HISS run on SnAlLiS₄ (space group #82) finished: average volume per atom = 23.1 A^3/atom
r2SCAN-L run on PbCa₂SrTe₄ (space group #10) (remark: doubtful) finished: directionally averaged hole effective mass (harmonic mean) = 0.731 mₑ
mBEEF run on MgPd2Ga (space group P63/mmc) finished: density of states within about 0.2 eV of the Fermi energy = 0.410 states/eV per atom
rMGGAC run on Ga₂Co (space group #123), +2% biaxial strain in (110), no Poisson relaxation finished: density of states within about 0.2 eV of the Fermi energy = 0.541 states/eV per atom, average Fermi velocity = 5.287 10⁵ m/s
DFT-PBEsol run on TlRhNbLi (space group #216) finished: lowest zone-centre optic mode frequency (negative when imaginary) = 154.1 cm-1, isotropic average of the lattice thermal conductivity tensor at 300 K = 8.553 W/mK, mean κ_lat of the monoisotopic crystal at T = 300 K = 8.587 W/mK, extraordinary minus ordinary refractive index = 0.000
DFT-r2SCAN run on ordered Ga₀.₆Al₀.₄As (space group #119) finished: mass per unit volume = 4.642 g cm⁻³, average nearest-neighbor distance ⟨dNN⟩ = 2.455 angstrom, cell parameter a = 4.013 angstrom, cell parameter along the c axis = 28.33 angstrom, average As-site bond length (4 nearest neighbors) = 2.456 angstrom
DFT-HSE06 run on SnPdCa (space group #129) finished: calculated E_gap = 0.00 eV
DFT-PBEsol run on ordered LaSe₀.₅S₁.₅ (space group #44) finished: E_form = -1.85 eV/atom
DFT-PBEsol run on Au₃Zr₂Al (space group #123) (remark: without LO-TO splitting) finished: ω_max(Γ) = 245 cm-1
rVV10 run on SnMg (space group #221) finished: density of states within about 0.2 eV of the Fermi energy = 0.481 states/eV per atom
DFT-PBEsol run on Mo2IrCuAl2 (space group F222) finished: longitudinal sound velocity vl (polycrystalline) = 5.527 km s⁻¹, polycrystalline transverse sound velocity = 2.523 km s⁻¹, Debye temperature (elastic) = 345.9 K
PET-OMat-S (machine-learned potential) run on In₂Ir₂Sr (space group #139) finished: average volume per atom = 23.0 A^3/atom